Simulation summary

chalcopyrite copper aluminum disulfide [I$\bar{4}$2d] was studied in r2SCAN, where its (∂E$_g$/∂T)_V at T ≈ 300 K (fixed cell, r²SCAN phonons) equals -0.299 meV/K.